{"compound": "rhombohedral MgCdZn3Se5", "space_group": "R3m, No. 160", "system": "(11-20) facet, 8.2 Å film", "method": "GGA-PBEsol", "electron affinity [eV]": 3.9}
{"compound": "rhombohedral CdCl2", "space_group": "R-3m, No. 166", "system": "2D slab, 2 layers", "method": "LAK", "electron affinity [eV]": 3.8}
{"compound": "AuTeI", "space_group": "P21/c", "system": "(001) surface, 14.3 Å film", "method": "GGA-PBE", "electron affinity [eV]": 4.8}
{"compound": "rhombohedral In2TeSe", "space_group": "R3m, No. 160", "system": "2D slab, 2 layers", "method": "PBE+D4", "remark": "doubtful", "electron affinity [eV]": 4.2}